Computed values

Within DFT (r2SCAN), the (100) face of Cs2SnBrI3 (Immm, No. 71) (11.5 Å film) is found to have an electron affinity of 3.19 eV.
The (010) face of CdZnTe2 (Pmc21, No. 26) (7.7 Å film) was studied in DFT (r2SCAN), where its electron affinity equals 3.39 eV.
Within rVV10, a sheet of 4H-AgI (P63mc) (3 layers) is found to have an electron affinity of 4.41 eV.
Within DFT (r2SCAN), a slab cut parallel to the (010) plane of KLi2Sb (about 14 Å thick (on the ordered crystal's own axes), with Ag for the outermost Li) is found to have an electron affinity of 2.44 eV.
Within TASK, the (001) face of NaGaAs (C2/m, No. 12) (21.3 Å film) is found to have an electron affinity of 1.18 eV.
Within DFT (LDA), the (110) face of BaYAgSe3 (Cmcm, No. 63) (12.1 Å film) is found to have an electron affinity of 3.30 eV.
The (11-20) face of KScO2 (P63/mmc, No. 194) (4.8 Å film) was studied in DFT (r2SCAN), where its electron affinity equals 0.94 eV.
Within HISS, the (11-20) face of NaBC (P63/mmc, No. 194) (7.0 Å film) is found to have an electron affinity of 1.30 eV.